First-principles data

Formula & Space group & System & Method & Remark & Maximum zone-center phonon frequency (no LO-TO splitting) [cm^-1] \\
\hline
Cu$_{2}$ZnCdV$_{2}$O$_{8}$ & C2/m, No. 12 & +4.5% biaxial strain in the (001) plane & r2SCAN+D3(BJ)-ATM & without LO-TO splitting & 821 \\
Ba2SSe & P4/mmm & on the lattice of Sr2SSe & r2SCAN meta-GGA & without LO-TO splitting & 203 \\